{"formula": "CsO (caesium peroxide)", "sg": "Cmce", "case": "(110) facet, film thickness 13.3 Å", "xc": "HSE12s", "theoretical band gap [eV]": 2.0}
{"formula": "Ti2Ir3Sn2", "sg": "R3m", "case": "(11-20) facet, film thickness 4.4 Å", "xc": "optB88-vdW", "theoretical band gap [eV]": 0.0}
{"formula": "anorpiment (arsenious sulfide)", "case": "Pb-for-As substitution (site 1 of 4), substituted fraction x = 1/16", "xc": "MS-B86bl", "remark": "doubtful: it includes the strain energy of another functional's geometry", "substitution energy [eV]": 0.6}
{"formula": "Hf4CuZn3", "sg": "P4/mmm", "case": "neutral Cu-on-Hf antisite (14-fold site), 32-atom cell", "xc": "r²SCAN+SOC", "density of states within about 0.4 eV of the Fermi level [states/eV per atom]": 0.641}
{"formula": "WMo3S4Te4", "sg": "P-6m2", "case": "Se-for-S substitution (next to 3 Mo), substituted fraction x = 1/16", "xc": "r²SCAN+rVV10", "theoretical gap between filled and empty levels [eV]": 0.000}
{"formula": "CsAuTe", "case": "(001) slab, approximately 14 Å thick, with K on the outermost Cs sites", "xc": "HSE06", "theoretical smallest direct gap [eV]": 1.793}
{"formula": "Zn3SSeTe", "sg": "Imm2", "case": "Cl substituting for Se, 1 in 5", "xc": "r2SCAN", "substitution energy [eV]": 1.5}
{"formula": "V15Al", "sg": "Pm-3m", "case": "neutral V vacancy (site 3 of 4), 32-atom cell", "xc": "r²SCAN+rVV10", "density of states within about 0.4 eV of the Fermi level [states/eV per atom]": 1.312}